Pt₂Se₃Te₃Ti (P3m1) | r²SCAN+D3(BJ) | V/N: 23.6 A^3/atom
AuNd₂Si₂Zn (P6̄m2), at 4 GPa | PBEsol | (V − V_0)/V_0: -4.989 %
Ag₂Se₂Sr (P3̄m1) | N12 (remark: doubtful) | low-frequency dielectric constant: 18.2
Pb₄SSnTe₄ (R3̄m), -1% biaxial strain in the (10-10) plane | PET-OMAD-S (machine-learned potential) | V/N: 31.1 A^3/atom
As₃Ga₅N₂ (I4̄m2) | r²SCAN+D3(BJ)-ATM | calculated min. direct gap: 0.454 eV
AgLiSb₂Sr₂ (P6̄m2) | PBEsol | E_form: -0.86 eV atom⁻¹
Be₃S₅SeZn₃ (P3m1), +1% biaxial strain in the (0001) plane | r²SCAN (remark: without LO-TO splitting) | top zone-centre optical mode: 626 cm⁻¹
Ga₂MnNi₃ (P3̄m1), +1.5% biaxial strain in the (0001) plane | HSE06 (remark: doubtful) | strain energy E_s: 5.399 meV/atom | mean biaxial stress (tension positive): 4.729 GPa
γ-InSe (R3m) | PET-OMat-S+D3(BJ) (machine-learned potential) | V/N: 29.3 A^3/atom
O₈RuW₃ (Immm) | r²SCAN+D3(BJ) | E_form: -1.90 eV atom⁻¹
CdMgP₄Pb₂ (I4̄) | PET-MAD-S 1.6 (machine-learned potential) | V/N: 26.8 A^3/atom
Br₂OS (P2₁/m) | PBEsol+D3 (remark: doubtful: it relaxed to a cell whose proportions differ from the given one's by over 8%) | E_form: -0.68 eV atom⁻¹
PrNiO3 (R-3c) | HSE12s | net magnetic moment μ: 0.60 Bohr magnetons per atom
Mg5ZnO6 (P4/mmm), at 4.5 GPa | rigid-ion Morse (force field) | V/N: 9.2 A^3/atom
Ca₂InPt (P4/mmm) | PBEsol (remark: doubtful) | average Fermi velocity: 6.313 10⁵ m/s
BiSb₂ScSe₂Te₄ (Pm) | HSE06+D3(BJ) | calculated band gap E_g: 1.02 eV
Y2ScInN4 (P4/mmm) | PET-MAD-S 1.6 (machine-learned potential) | lowest q = 0 optical phonon frequency ν_opt (minus sign if imaginary): -81.18 cm⁻¹
CHf₃N₂ (I4/mmm) | r²SCAN | electronic DOS in a window of about ±0.2 eV centered on the Fermi energy: 0.222 states/eV per atom | directionally averaged bare plasma frequency: 6.683 eV | unscreened plasma energy in the basal plane: 7.458 eV | free-carrier plasma energy in the c direction: 4.770 eV | ⟨ρλ⟩ (orientational average): 10.72 10⁻¹⁶ Ω m² | ρλ figure of merit for basal-plane transport: 8.786 10⁻¹⁶ Ω m²
FeSi (P6/mmm) | TM | V/N: 12.7 A^3/atom
AlN (R3m), -1.6% uniaxial strain along [0001] | r²SCAN | strain energy E_s: 3.626 meV/atom | uniaxial stress (+ tensile, − compressive): -6.686 GPa
BaBiInS₅Sr (Cmc2₁) | PBEsol | longitudinal sound velocity v_l (polycrystalline): 3.847 km/s | S-wave velocity of the polycrystalline material: 2.107 km/s | elastic-constant Debye temperature T_D: 237.8 K
Al₃CuRh₂ (Cmmm) | PET-OMat-S (machine-learned potential) (remark: without LO-TO splitting) | top zone-centre optical mode: 341 cm⁻¹
C₂Hf₃S₂Sc (P3m1) | SevenNet-0 (machine-learned potential) | lowest q = 0 optical phonon frequency ν_opt (minus sign if imaginary): 54.62 cm⁻¹
L12 FeNi₃ (Pm3̄m), +1.2% biaxial strain in the (001) plane | HSE06 | calculated band gap E_g: 0.00 eV
Mn2CoGa (P4mm) | LDA (remark: doubtful: it includes the strain energy of another functional's geometry) | E_form: 0.19 eV atom⁻¹
Ca₃GaO (Pm3̄m), +1.6% biaxial strain in the (001) plane, other dimensions held | HSEsol (remark: without LO-TO splitting) | top zone-centre optical mode: 304 cm⁻¹
Cd₆O₈Sn (Fm3̄m) | r²SCAN | E_form: -1.38 eV atom⁻¹
BaF₆W (Fm3̄m) | PBEsol (remark: doubtful: the average over energy may be far from the value at the Fermi level itself, and can even change the other way) | electronic DOS in a window of about ±0.2 eV centered on the Fermi energy: 1.919 states/eV per atom
Al₂AsInSb₂ (P3m1) | PET-MAD-S 1.6 (machine-learned potential) | E_form: -0.29 eV atom⁻¹
BeHg₄Se₅ (I4̄) | vdW-DF2 | shear modulus (VRH average): 13.61 GPa | E_VRH: 36.46 GPa | C11: 51.92 GPa | C12: 27.66 GPa | C13: 32.98 GPa | C33: 49.97 GPa
AlCuSe₄Zn₂ (I4̄2m) | r²SCAN | lowest q = 0 optical phonon frequency ν_opt (minus sign if imaginary): 68.42 cm⁻¹ | direction-averaged lattice contribution to the thermal conductivity at 300 K: 8.794 W m⁻¹ K⁻¹ | basal-plane (⊥ c) lattice thermal conductivity at T = 300 K: 8.616 W m⁻¹ K⁻¹ | κ_L,c(300 K): 9.149 W m⁻¹ K⁻¹ | directionally averaged lattice thermal conductivity at 300 K without isotope scattering: 8.975 W m⁻¹ K⁻¹
AgCsF₆Pt (P312) | r²SCAN (remark: doubtful: two programs disagree under PBEsol) | c-axis lattice parameter: 6.067 Å